crystal & case & method & remark & log10(K_eq) at T = 25 °C & standard Gibbs free energy of reaction at 25 °C [kJ mol⁻¹] \\
\hline
reaction of [MoO₂(C₂H₄NO₂)(OH)(H₂O)] with C₂H₅NO₂ in water to give [MoO₂(C₂H₄NO₂)(C₂H₅NO₂)(OH)] and H₂O & ligand, in any protonation state: glycinate & ωB97M-V/SMD//B3LYP-D4 with no outer waters & not checked against measurements, and ωB97M-V/SMD's mean absolute error on binding constants is 8.1 log units & 3.7 & -21.4 \\